Formula, Symmetry, System, Functional, Remark, Yttrium Bader net charge at a total defect charge of -2 [e]
Al7BN8, Cm, "point defect Y_Al, ordered alloy, Wyckoff position 4b, coordinated by 4 N at an average distance of 1.90 Å", r2SCAN meta-GGA, this charge state isn't settled, 1.83